Task: estimate the r²SCAN+rVV10 result for CdBrCl in P3m1.
Answer: EFG tensor eigenvalue Vzz for Cd 1.36 ×10²¹ V/m², quadrupole asymmetry parameter for cadmium 0.00, EFG tensor eigenvalue Vzz for Br -1.34 ×10²¹ V/m², quadrupole asymmetry parameter for bromine 0.00, magnitude of the Br quadrupole coupling constant 9.98 MHz and highest ν_NQR(Br) 4.99 MHz

Task: estimate the r²SCAN result for Pd2Fe2TiHf2As4 in Pm.
Answer: EFG tensor eigenvalue Vzz for Ti -1.92 ×10²¹ V/m², quadrupole asymmetry parameter for titanium 0.06, magnitude of the Ti quadrupole coupling constant 11.4 MHz and highest ν_NQR(Ti) 2.45 MHz

Task: estimate the r²SCAN+rVV10 result for AgY4Te3 in Cmmm.
Answer: EFG tensor eigenvalue Vzz for Ag 8.14 ×10²¹ V/m² and quadrupole asymmetry parameter for silver 0.45

Q: What does r²SCAN give for MgPt2Zn2 in P4/mbm?
A: The EFG tensor eigenvalue Vzz for Mg is 0.88 ×10²¹ V/m², the quadrupole asymmetry parameter for magnesium is 0.00, the magnitude of the Mg quadrupole coupling constant is 4.23 MHz, the highest ν_NQR(Mg) is 1.27 MHz, the EFG tensor eigenvalue Vzz for Zn is -3.68 ×10²¹ V/m² and the quadrupole asymmetry parameter for zinc is 0.19.